First-principles data

Task: estimate the MACE-MPA-0 (machine-learned potential) result for PbSe2Zn (P4/mmm, #123).
Answer: Debye temperature Θ_D from the average sound velocity 211.0 K

Task: estimate the PBEsol result for Ni2CuIn (I-4m2).
Answer: Debye temperature Θ_D from the average sound velocity 330.1 K

Q: What does PBEsol give for TaNbTe8 (P422)?
A: The Debye temperature Θ_D from the average sound velocity is 184.2 K.

Task: estimate the MACE-MPA-0 (machine-learned potential) result for As2Se4Sr (P1, #1).
Answer: Debye temperature Θ_D from the average sound velocity 131.2 K

Q: What does r2SCAN give for BiCoNb3 (P21/m, #11)?
A: The Debye temperature Θ_D from the average sound velocity is 307.9 K.

Q: What does PET-OMat-S (machine-learned potential) give for Ge3PdPt5 (Amm2, #38)?
A: The Debye temperature Θ_D from the average sound velocity is 174.6 K.

Task: estimate the PBEsol result for La3Rh2In3 (C2/m).
Answer: Debye temperature Θ_D from the average sound velocity 230.1 K

Q: What does PBEsol give for Ga2InPSb2 (Cm, #8)?
A: The Debye temperature Θ_D from the average sound velocity is 261.8 K.